Task: estimate the DFT (r2SCAN) result for WCu<sub>4</sub> (space group I4/mmm).
Answer: ΔH<sub>f</sub> 0.16 eV/atom

Q: What does HISS give for TlBr<sub>2</sub>I (space group P6<sub>3</sub>/mmc)?
A: The mean atomic volume is 50.1 Å^3/atom.

Q: What does hybrid DFT (HSE06) give for Hf<sub>2</sub>TiSi<sub>6</sub> (space group C222) (remark: doubtful: it includes the strain energy of another functional's geometry)?
A: The ΔH<sub>f</sub> is -0.50 eV/atom.

Task: estimate the WC result for Zr<sub>2</sub>Ti<sub>2</sub>BiSb (space group I4mm).
Answer: calculated VBM–CBM gap 0.00 eV

Q: What does PET-OMat-S+D3(BJ) (machine-learned potential) give for AlB4N5 (space group Imm2) (+2% biaxial strain in the (001) plane, other dimensions held)?
A: The E<sub>strain</sub> is 12.34 meV per atom and the average in-plane normal stress (+ tensile, − compressive) is 14.30 GPa.

Q: What does DFT (r2SCAN) give for TiNiCuAl (space group F-43m) (at 4 gigapascals)?
A: The DOS within ~0.2 eV of E<sub>F</sub> is 0.469 states/eV per atom and the average electron speed at the Fermi level is 3.328 10⁵ m/s.

Task: estimate the hybrid DFT (HSE06) result for InP (space group P63/mmc).
Answer: DOS within ~0.4 eV of E<sub>F</sub> 0.272 states/eV per atom and highest Γ-point phonon frequency of the simulation cell 265.9 cm⁻¹

Task: estimate the DFT (PBEsol) result for Nb<sub>4</sub>ZnGaC<sub>2</sub> (space group P-6m2).
Answer: C<sub>33</sub> 270.9 GPa, C<sub>44</sub> 115.1 GPa, VRH Poisson's ratio 0.249, longitudinal wave velocity of the polycrystalline aggregate 6.484 km/s, speed of sound (shear waves, polycrystal) 3.750 km/s and elastic-constant Debye temperature T<sub>D</sub> 511.2 K

Task: estimate the PBEsol+SOC result for Fe<sub>2</sub>CoPt<sub>2</sub>Ni (space group P4mm).
Answer: DOS within ~0.2 eV of E<sub>F</sub> 1.073 states/eV per atom, maximum atom-resolved spin moment 2.852 μB and highest atom-resolved orbital moment m<sub>L</sub> in absolute value 0.087 μB

Task: estimate the DFT (PBEsol) result for HfNiP (space group P-6m2) (under biaxial strain of -2.4% in the (0001) plane).
Answer: lowest ω<sub>opt</sub>(Γ) (< 0 if imaginary) 136.6 cm⁻¹

Task: estimate the PET-OMat-S (machine-learned potential) result for Hf3ZrCN3 (space group Pm-3m) (+1.6% biaxial strain in the (110) plane, other dimensions held).
Answer: E<sub>strain</sub> 10.77 meV per atom and average in-plane normal stress (+ tensile, − compressive) 8.649 GPa

Q: What does DFT (r2SCAN) give for MgHgS2 (space group I-42d)?
A: The mean atomic volume is 24.2 Å^3/atom.

Task: estimate the PBEsol+DMFT result for VPd (space group P4/nmm).
Answer: largest paramagnetic-state d-shell local moment at long times 0.440 μB, maximum short-time (τ = 0) d-shell moment 1.973 μB and mass enhancement m*/m 1.431

Q: What does DFT (PBEsol) give for Cs2Ga2BrCl5 (space group P1) (+2% biaxial strain in the (001) plane)?
A: The E<sub>strain</sub> is 1.579 meV per atom and the average in-plane normal stress (+ tensile, − compressive) is 0.340 GPa.

Task: estimate the DFT (PBEsol) result for CsK<sub>2</sub>P (space group Fm-3m).
Answer: VRH Poisson's ratio 0.283, longitudinal wave velocity of the polycrystalline aggregate 3.068 km/s, speed of sound (shear waves, polycrystal) 1.689 km/s and elastic-constant Debye temperature T<sub>D</sub> 175.4 K

Q: What does DFT (r2SCAN) give for NaICl2 (space group C2/c) (+2% biaxial strain in the (001) plane)?
A: The lowest ω<sub>opt</sub>(Γ) (< 0 if imaginary) is 29.06 cm⁻¹.

Task: estimate the DFT-LDA result for stannite Cu2HgSnSe4 (space group I-42m) (+1.5% uniaxial strain along [110]) (remark: without LO-TO splitting).
Answer: top zone-centre optical mode 227 cm⁻¹

Q: What does r2SCAN+D3(BJ) give for TaW<sub>5</sub> (space group Cmmm) (at 6 gigapascals)?
A: The mean atomic volume is 15.7 Å^3/atom.

Q: What does DFT (r2SCAN) give for HfCuSi<sub>2</sub> (space group P4/nmm) (under biaxial strain of +1.2% in the (001) plane)?
A: The mean atomic volume is 15.2 Å^3/atom.

Task: estimate the PET-OMat-S (machine-learned potential) result for LaZr<sub>5</sub>Al<sub>4</sub> (space group P4/mmm) (remark: without LO-TO splitting).
Answer: top zone-centre optical mode 284 cm⁻¹

Q: What does HSE06+D3(BJ) give for TiSn<sub>3</sub>S<sub>6</sub>Te<sub>2</sub> (space group P3m1) (under uniaxial strain of -4.5% in the [11-20] direction)?
A: The DOS within ~0.4 eV of E<sub>F</sub> is 0.183 states/eV per atom, the E<sub>strain</sub> is 16.78 meV per atom and the uniaxial stress σ (positive in tension) is -5.434 GPa.

Q: What does DFT (PBEsol) give for Mg<sub>2</sub>ZnCd<sub>2</sub>O<sub>5</sub> (space group Imm2)?
A: The mean atomic volume is 13.4 Å^3/atom.

Task: estimate the SevenNet-l3i5 (machine-learned potential) result for K<sub>2</sub>BaCdBiSb (space group I2<sub>1</sub>2<sub>1</sub>2<sub>1</sub>).
Answer: ΔH<sub>f</sub> -0.56 eV/atom

Task: estimate the MS0 result for LuCuO<sub>2</sub> (space group P6<sub>3</sub>/mmc).
Answer: mean atomic volume 14.6 Å^3/atom